## FrRu2O8 (R-3m, No. 166)
r2SCAN results
average volume of francium atoms by Bader partitioning: 36.9 Å3
average volume of ruthenium atoms by Bader partitioning: 11.6 Å3
average volume of oxygen atoms by Bader partitioning: 18.2 Å3

## Ba2Cu6As5 (I4/mmm, No. 139)
r2SCAN results
shear modulus: 28.7 GPa
Young's modulus (Y): 75.5 GPa
Poisson's ratio: 0.32
mass per unit volume: 6.71 g/cc
K: 67.4 GPa
elastic anisotropy index Aᵁ: 0.91